DFT results

Crystal & Space group & Functional & Heat of formation [eV atom⁻¹] \\
\hline
Y$_2$In$_3$N$_5$ & R3m & r2SCAN & -0.62 \\